Computed values

formula; case; theory; remark; total electron-impact ionization cross section at 70 eV [Å²]; total electron-impact ionization cross section at 100 eV [Å²]; total electron-impact ionization cross section at 200 eV [Å²]; total electron-impact ionization cross section at 500 eV [Å²]; total electron-impact ionization cross section at 1000 eV [Å²]
gaseous Ge(OH)(OiPr); name: hydroxo(isopropoxo)germanium; binary-encounter-Bethe (BEB) theory on G0W0 levels//ωB97X-D3(BJ); not checked against measurements; 15.6; 15.4; 12.3; 7.31; 4.45
gaseous CoI(CO)2; name: dicarbonyliodocobalt; binary-encounter-Bethe (BEB) theory on G0W0 levels//ωB97X-D3(BJ); not checked against measurements; 14.6; 14.5; 12.2; 7.67; 4.80
gaseous As(SiH3)2; name: bis(silyl)arsenic; binary-encounter-Bethe (BEB) theory on G0W0 levels//ωB97X-D3(BJ); not checked against measurements; 13.7; 12.5; 9.04; 4.92; 2.89
gaseous SnMe(CF3); name: methyl(trifluoromethyl)tin; binary-encounter-Bethe (BEB) theory on G0W0 levels//ωB97X-D3(BJ); not checked against measurements; 11.9; 12.0; 10.0; 6.20; 3.84